DFT results

r2SCAN-D4//ωB97X-D3(BJ) run on HfF(OH) + F⁺ + 2e⁻ channel in the electron ionization of gas-phase HfF2(OH) (remark: not checked against measurements) finished: 0 K thermochemical limit for the reaction = 24.48 eV
detailed balance with unit sticking on rev-vdW-DF2 run on AlHBr2 on Al/Sc-terminated Al3Sc(111) (remark: this method missed its lab check on binding energies; some starts fell apart, so it may be short-lived) finished: desorption rate constant at 200 °C, log10(k/s⁻¹) = -3.3, desorption rate constant at 300 °C, log10(k/s⁻¹) = 0.1, desorption rate constant at 400 °C, log10(k/s⁻¹) = 2.5
a collision-limit estimate on r2SCAN-D4//PBE0-D3(BJ) run on gas-phase reaction P(NCO)3 → P(NCO)2 + NCO (remark: not checked against measurements) finished: log10 of the upper-bound first-order rate constant (s⁻¹) in the high-pressure limit at 200 °C = -18.1, log10 of the upper-bound first-order rate constant (s⁻¹) in the high-pressure limit at 300 °C = -11.6, log10 of the upper-bound first-order rate constant (s⁻¹) in the high-pressure limit at 400 °C = -7.1
CCSD(T)//ωB97X-D3(BJ) run on dissociative attachment (e + AgO → Ag + O⁻, gas phase) (remark: not checked against measurements) finished: 0 K thermochemical limit for the reaction = 0.54 eV
HSE06 hybrid DFT run on diamond cubic Si (Fd-3m), Zn on Si's site next to interstitial C, charge -1, spin 1/2, about C2v symmetry, nucleus: Si with 4 Si at 2.33 to 2.36 Å, 3.19 Å from the atom with the most spin, mean of 4 alike (remark: a lower, rearranged state exists) finished: spin-up minus spin-down electron count in the atom's Voronoi cell = 0.030 electrons, s-projected spin magnetization within the atom's PAW sphere = 0.004 electrons, integrated p spin density inside the atomic PAW sphere = 0.009 electrons, d-projected spin magnetization within the atom's PAW sphere = 0.001 electrons
ωB97M-V//ωB97X-D3(BJ) run on gaseous TaCl(OEt)⁺, cation of: chloro(ethoxo)tantalum (remark: a ground state's spin is unsure) finished: spin multiplicity of the ground state = 3
rev-vdW-DF2//r2SCAN+rVV10 run on SiH3(NMe2) adsorbed on Si0.5Ge0.5(100), with OH on each dimer's Si and H on its Ge, on alternate sides of the row, associative (non-dissociative) adsorption at 0.82 nm⁻² (remark: not checked against measurements; one random arrangement of the alloy) finished: E_ad (negative values indicate attraction to the surface) = -0.67 eV
CCSD(T)//ωB97X-D3(BJ) run on gaseous V(NH2)3, name: triamidovanadium (remark: not checked against measurements; spin-contaminated) finished: vertical ionization energy = 7.57 eV
r2SCAN meta-GGA run on Co-for-Cu substitution at the (211) twin boundary in θ-CuAl2, replacing Cu at the most open boundary site, coverage of one solute atom per 0.74 nm² (remark: not checked against measurements) finished: bulk-to-segregation-site energy difference for the solute, substitutional in bulk CuAl2 as reference (negative = exothermic segregation) = -0.06 eV
HSE06 (relaxed in HSE06) run on Cl_O in amorphous In-Ga-Zn-O (In:Ga:Zn = 2:2:1), parent site O, CN = 4: Zn 1.91 Å, In 2.14 Å, In 2.18 Å, In 2.25 Å, Fermi level: CBM, references: ½Cl2, ½O2 (remark: a learned potential made the glass; not checked against measurements; one site in one model) finished: formation energy in charge state +1 = 2.11 eV, formation energy in charge state -1 = 3.51 eV
PBEsol + Boltzmann transport with a constant mean free path run on NaPt3B (P6/mmm, #191), structure optimized with r2SCAN (remark: the same calculation in r2SCAN missed its lab check; a component's sign depends on the scattering that is assumed) finished: ordinary Hall effect (OHE) coefficient in a weak a-axis magnetic field at 295 K (negative for electrons) = -1.59 ×10⁻¹⁰ m³/C, ordinary Hall coefficient R_0 in the low-field limit (T = 295 K, H ∥ c, negative for electrons) = 1.54 ×10⁻¹⁰ m³/C, 295 K ordinary Hall coeff. (low field, avg. over directions, − for electrons, + for holes) = -0.544 ×10⁻¹⁰ m³/C
rev-vdW-DF2 run on the reaction MoBr4(g) + 2 Si2H6(g) → MoSi2(s) + 2 SiBr2(g) + 6 H2(g) (remark: this method missed its lab check, putting depositions too far uphill) finished: reaction energy (electronic) = -1.65 eV, Gibbs free energy of reaction at 200 °C and 1 bar partial pressure of each gas = -4.50 eV, Gibbs free energy of reaction at 300 °C and 1 bar partial pressure of each gas = -5.03 eV, Gibbs free energy of reaction at 400 °C and 1 bar partial pressure of each gas = -5.56 eV
r2SCAN on r2SCAN+rVV10 geometries run on a vacancy of Ga at the 180° domain wall on (10-10) in wurtzite GaN, the zigzag inversion boundary IDB*, charge -3, one defect per 99 Å² of wall, wall moving held flat (remark: not checked against measurements) finished: activation energy for motion of an equal area of pristine domain wall = 3.418 eV
r2SCAN+rVV10 run on amorphous SiO2 structure of typical density obtained via bond-switching moves, one Kr atom, passing through a ring of 7 Si and 7 O at one periodic cell's bottleneck, centred 2.27 Å from the nearest atom of the undisturbed structure, closest contact 2.65 Å between Kr of the gas and O of the glass (remark: this method missed its lab check on average over such films; the glass is a bond-switching model) finished: permeation activation energy E_P (maximum along the most favorable pathway through the glass, measured from the free gas) = 1.37 eV, diffusion barrier (highest point on the lowest-barrier path through the glass, relative to the lowest-energy site) = 1.66 eV, ΔZPE (permeation barrier) = 0.02 eV
r2SCAN+rVV10 run on SrTiO3 in non-crystalline form, reaction Sr-O + H2O → Sr-OH + H-O of one molecule with one Sr-O bond, for cleavage of one typical Sr–O bond of length 2.59 Å, Sr center bound to 7 O, departing O bound to 1 Ti and 3 Sr, angles at O of 89°, 97° and 110° to the bond (remark: a learned potential made the glass; the attacked bond doesn't fully break) finished: calculated E_g(Γ) at the transition state = 3.26 eV, calculated HOMO–LUMO gap of the product cell at Γ = 3.20 eV
PBE0-D3(BJ) run on gas-phase reaction PI3 + H2O → PI2(OH) + HI (remark: not checked against measurements) finished: enthalpy change of the reaction at 298 K = 8.5 kJ/mol, reaction entropy at 298 K and 1 bar = 5 J/(mol K)
LAK on r2SCAN geometries run on underdense amorphous InGaZnO4 of density 5.53 g/cm³, O atom (bonded to 2 Ga and 1 Zn; 3.34 Å from the defect) at an O vacancy (charge +2; the missing O was bonded to 1 In, 2 Ga and 1 Zn; nearest metals In at 2.4 Å, Ga at 2.5 Å, Zn at 2.5 Å, Ga at 2.7 Å and Ga at 3.3 Å) (remark: such values missed their lab check; a learned potential made the glass) finished: electric quadrupole coupling constant C_Q of the O-17 nucleus = 5.05 MHz
HSE06 hybrid DFT run on 2H-MoS2, bismuth substituting for molybdenum (Bi_{Mo}) finished: closest bismuth–sulfur distance, charge state 0 = 2.58 Å, Bi off-site displacement, q = 0 = 0.08 Å, closest bismuth–sulfur distance, charge state -1 = 2.59 Å, Bi off-site displacement, q = -1 = 0.10 Å, closest bismuth–sulfur distance, charge state -2 = 2.62 Å, Bi off-site displacement, q = -2 = 0.03 Å
rev-vdW-DF2 on r2SCAN+rVV10 geometries run on Sn (single atom) / free-standing pristine 1L 1T-PtSe2 (remark: not checked against measurements) finished: activation energy for penetration of the sheet from its lowest-energy site = 1.99 eV
rev-vdW-DF2 on r2SCAN+rVV10 geometries run on Si4O5N2 in non-crystalline form, one Cl2 molecule, most stable location in one simulation box, center-to-nearest-atom distance in undisturbed glass: 2.42 Å, shortest contact: Cl···O 2.84 Å (remark: not checked against measurements; a learned potential made the glass; for the intact gas, which may also react with the glass) finished: insertion energy (from the gas phase, negative when bound) = -0.01 eV
DD-PBE0 run on H_i in a-In-Ga-O (In:Ga = 3:1), averaged across samples, E_F at the CBM, relative to half the H2 energy (remark: a learned potential made the glass; the activation energy is too high, to judge by measurements) finished: E_f + E_m (lowest formation energy, long-range migration barrier), q = +1 = 0.28 eV
r2SCAN+rVV10 run on (La,Si):Hf0.5Zr0.5O2, tetragonal P42/nmc, 12.5% La plus 6.25% Si cation-site substitution with compensating vacancies on 3.12% of O sites, fully relaxed, single Hf13Zr13La4Si2O62 SQS (remark: this method missed its lab check; the tetragonal cell is distorted, and is tetragonal only on average) finished: energy relative to the polar orthorhombic Pca2_1 phase = -48.7 meV per formula unit
r2SCAN meta-GGA run on intact O2 molecule in the interstitial space of amorphous In–Ga–Zn oxide (In/Ga/Zn = 1/1/4), charge -2, as a peroxide ion, with O bonded to Zn at 2.06 Å, In at 2.21 Å, Zn at 2.29 Å, and O bonded to Zn at 1.96 Å (remark: a learned potential made the glass; in a larger cell the conduction band may take its electrons) finished: bond distance R_O–O = 1.493 Å, maximum harmonic wavenumber ν̃_max of the defect atoms, host held fixed = 834 cm⁻¹, average Bader charge of those O atoms = -0.71 e
binary-encounter-Bethe (BEB) theory on Hartree-Fock orbitals with an ωB97M-V threshold run on gaseous GaMe2(Me-amd), name: (N,N'-dimethylacetamidinato)dimethylgallium (remark: not checked against measurements) finished: peak total electron-impact ionisation cross-section = 22.9 Å², electron energy E_max at peak ionization cross section = 76 eV